First-principles data

HSE06 gives N on O's site in amorphous Ga-Zn oxide (Ga:Zn = 2:1) (mean over 4 sites with 2 Ga + 2 Zn around the defect's anion, Fermi level at the conduction band minimum, against ½N2 and ½O2) (remark: a learned potential made the glass; not checked against measurements, and a related check on crystals missed) an E_form, charge state -1 of 3.24 eV.
rev-vdW-DF2 predicts that CH2 adsorbed on the Al/Cu-terminated (001) surface of η2-CuAl, indexed with b < c < a (remark: this method missed its lab check) has a formation energy relative to CH4(g) and H2(g) of 0.68 eV.
HISS gives O vacancy close to the GaN(1-100)/SiO2 interface (1.5 Å into the amorphous SiO2 from interface 1, at a site bonded to 2 Si, Fermi level at the VBM of GaN, against O2 molecules) (remark: one site in one model; a nearby site is lower; a lower state of another sort isn't counted; not checked against measurements) an E_form(q = +1) of 4.11 eV.
r2SCAN+rVV10//rev-vdW-DF2 gives CHOH adsorbed on CO-precovered Ir(111) with 7.8 CO per nm² (1.03 nm² cell) (remark: the same calculation in rev-vdW-DF2 missed its lab check on clean surfaces; the layer rearranges into a higher form than its reference, and a lower one may exist) a formation energy (gas-phase references: CH4, H2O, H2) of 1.50 eV and an E_ads − E_ads(clean surface), positive if weaker of 0.53 eV.